1. Re(0001) with 1.0 Cl per nm² on its terrace, etch step *Re + *Cl → ReCl(g) (the Re is an adatom, and takes Cl from the terrace), 1.05 nm² cell: RPBE//r2SCAN+rVV10 (remark: not checked against measurements; the open-shell product is less sure) reaction energy to the separated products 5.50 eV, energy to desorb the gaseous product 6.14 eV
2. the reaction CHCHCHCHCHCH* → CHCHCHCHCHC* + H* on Rh(111): RPBE//rev-vdW-DF2 (remark: not checked against measurements) reaction energy for separately adsorbed reactants and products -0.12 eV
3. the reaction Ru(C2H5)* → Ru(C2H4)* + H* on Ru(0001): optB88-vdW//rev-vdW-DF2 (remark: this method puts whole depositions too far uphill) reaction energy for separately adsorbed reactants and products -0.19 eV
4. reaction HCN* → CH* + N* on Si-terminated ZrSi2(021) (axes c < a < b): RPBE//rev-vdW-DF2 (remark: not checked against measurements) reaction energy for separately adsorbed reactants and products -1.12 eV
5. a-HfO2 slab with 6.7 surface OH per nm², reaction SiMe3(NMe2) → SiMe3* + NMe2* (with further changes of bonds; SiMe3(NMe2) = (dimethylamino)trimethylsilane), 1.19 nm² periodic slab model: optB88-vdW//r2SCAN+rVV10 (remark: not checked against measurements; one patch of a glass that a learned potential made; other bonds change too) annealed-surface reaction energy, separated reactants to adsorbed products -1.43 eV
6. the reaction cyclo[CH2CH2CHCHCH]* → CpH* + H* on Ir(211): rev-vdW-DF2 (remark: not checked against measurements) reaction energy for separately adsorbed reactants and products -0.79 eV
7. hydroxylated m-ZrO2(-111) with 4.5 bridging OH groups per nm², reaction O-H* + O-Zr(NEtMe)3* → (O)2Zr(NEtMe)2* + HNEtMe (later ligand exchange; following O-H* + Zr(NEtMe)4 → O-Zr(NEtMe)3* + HNEtMe; the grafted Zr is bonded to two O of the surface), 1.33 nm² simulation cell: HSE06-D3(BJ)//r2SCAN+rVV10 (remark: not checked against measurements) reaction energy to separated products at the most favorable site found 0.84 eV, energy of reaction to the adsorbed products (desorption not included) 0.67 eV
8. clean Cu(111), reaction MoO2Cl2 → MoO2Cl* + Cl*, 0.88 nm² periodic slab model: rev-vdW-DF2//r2SCAN+rVV10 (remark: not checked against measurements) annealed-surface reaction energy, separated reactants to adsorbed products -1.23 eV